DFT results

Formula, Symmetry, Theory, Result
hafnium palladium antimonide HfPd₇Sb₂, I4/mmm, r2SCAN, interband ε_2 at 0.5 eV 32; interband ε_2 at 0.75 eV 38; interband ε_2 at 1 eV 48; interband ε_2 at 1.25 eV 27; interband ε_2 at 1.5 eV 22; interband ε_2 at 2 eV 31
lithium strontium niobium oxide Li₂SrNb₂O₇, I4/mmm, r2SCAN, energy spacing of the two uppermost valence bands 0.00 eV